1. SnSb2Te4, neutral Sn vacancy in a sheet, 28-atom cell: vdW-DF work function 5.1 eV
2. orthorhombic platinum silicide (100) surface in No. 62, thickness t = 11.2 Å: PBE work function 5.0 eV [experiment: PtSi (Pnma): work function 5.4 eV (approximate mid-value of reported values)]
3. TlIn (11$\bar{2}$0) surface in No. 166, thickness t = 8.7 Å: revPBE work function 3.2 eV
4. L12 Fe$_{3}$Pt (111) surface in No. 221, thickness t = 4.2 Å: WC work function 4.8 eV
5. NbSnPtS$_{6}$, freestanding sheet: PBEsol (remark: doubtful) work function 5.0 eV
6. fcc cobalt (001) surface, thickness t = 5.2 Å: PBEsol work function 4.8 eV [experiment: Co (fcc, Fm-3m): work function 5 eV]
7. LaNi$_{2}$SnSi (100) surface in No. 107, thickness t = 4.3 Å: PBEsol work function 3.5 eV
8. NiZn, (110) film, about 12 Å thick, with Ag for the outermost Zn: LDA work function 4.9 eV